[r2SCAN+rVV10] (001)-oriented polar orthorhombic Hf₀.₅Zr₀.₅O₂ (space group Pca2_1) between short-circuited oxygen-terminated RuO₂(100) electrodes, 8 cation planes thick, ordered alloy, rutile RuO2 strained to fit the film, abrupt single-domain model, polarization counted from cubic fluorite, with 1/2 O added and 1/2 H added for each outermost cation at its top interface, polarized toward the top interface, at the interface that the polarization points away from (remark: not checked against measurements): areal density of contacts from the film's Zr to the electrode's O = 5.0 per nm², shortest length of contacts from the film's Zr to the electrode's O = 2.18 Å, mean length of contacts from the film's Zr to the electrode's O = 2.36 Å, areal density of contacts from the film's Zr to the electrode's Ru = 7.6 per nm², shortest length of contacts from the film's Zr to the electrode's Ru = 2.97 Å, mean length of contacts from the film's Zr to the electrode's Ru = 3.39 Å